Calculated properties

Q: What does LDA give for Pt3PdSi2 (space group C222) (remark: doubtful: it includes the strain energy of another functional's geometry)?
A: The formation energy is -0.70 eV/atom.

Q: What does GFN1-xTB (tight binding) give for zinc-blende BP (space group F-43m) (-3.6% uniaxial strain along [001])?
A: The E(ε) − E(0) is 12.68 meV/atom and the σ (uniaxial, tension positive) is -9.264 GPa.

Q: What does PBEsol give for tetragonal CuRu (space group P4/mmm) (on the lattice of RuIr)?
A: The ⟨dNN⟩ is 2.680 Å and the average distance from the Cu site to its 12 nearest neighbors is 2.683 Å.

Q: What does DD-r²SCANH give for tetragonal oxygen difluoride (OF2) (space group I41/amd) (at 0.5 GPa)?
A: The theoretical band-gap energy is 11.88 eV.

Q: What does r2SCAN give for orthorhombic VW3 (space group Cmcm)?
A: The electrical resistivity at 300 K is 5.0 μΩ cm.

Task: estimate the PBEsol result for tetragonal PtLaAs (space group I41md) (+1.5% biaxial strain in the (110) plane) (remark: without LO-TO splitting).
Answer: ω_max(Γ) 228 1/cm

Q: What does LDA give for triclinic MoNbW8 (space group P-1) (remark: doubtful)?
A: The electronic density of states near the Fermi level (within about 0.2 eV) is 0.474 states/eV per atom.

Task: estimate the PBEsol result for orthorhombic indium vanadate (InVO4) (space group Cmcm) (-0.8% uniaxial strain along [100]).
Answer: minimum optical phonon frequency ω_min at the Γ point (imaginary modes negative) 101.9 1/cm, average ε∞ 4.158 and static refractive index n(0) averaged over directions 2.039

Q: What does N12 give for tetragonal AlScN2 (space group P4/mmm) (remark: without LO-TO splitting)?
A: The ω_max(Γ) is 628 1/cm.

Q: What does MACE-MPA-0 (machine-learned potential) give for BaMg2Zn (space group R3m)?
A: The volume is 31.5 Å^3/atom.

Task: estimate the r2SCAN result for tetragonal In2Mn (space group P4/mmm).
Answer: electronic density of states near the Fermi level (within about 0.4 eV) 0.502 states/eV per atom, spin polarisation of the electronic states near the Fermi level -17.64 %, highest phonon frequency at q = 0 for the cell used in the calculation 220.8 1/cm and largest on-site spin moment 3.760 μ_B

Q: What does PBEsol give for baddeleyite-type NbNO (+1.5% biaxial strain in the (010) plane)?
A: The E(ε) − E(0) is 6.748 meV/atom and the mean in-plane normal stress in the tension-positive convention is 6.727 GPa.

Q: What does r2SCAN give for AlHf2N MAX phase (space group P63/mmc) (remark: without LO-TO splitting)?
A: The ω_max(Γ) is 534 1/cm.

Q: What does rMS-RPBEl give for hexagonal Ti3Zr3Ge2Si (space group P-62m)?
A: The volume is 18.0 Å^3/atom.

Task: estimate the HSE06 result for tetragonal Ni2PdMoGe2 (space group P4mm) (-1.5% uniaxial strain along [001], other dimensions held).
Answer: theoretical band-gap energy 0.00 eV

Q: What does r2SCAN give for tetragonal GaRbTe2 (space group I4/mcm)?
A: The volume is 34.8 Å^3/atom.